Calculated properties

compound  system  method  remark  quadrupole coupling C_Q of ¹⁷O [MHz]  field-gradient asymmetry η
amorphous InGaZnO4 cooled from the melt at 3 K/ps  O atom (bonded to 1 In, 1 Ga and 1 Zn; to 2 In, 1 Ga and 1 Zn without the defect; 3.17 Å from the defect) at interstitial H (charge +1; as a hydroxyl; nearest metals Zn at 2.4 Å, In at 2.6 Å, In at 2.7 Å, Zn at 2.9 Å and Zn at 3.0 Å)  r2SCAN meta-GGA  such values missed their lab check; a learned potential made the glass  5.26  0.28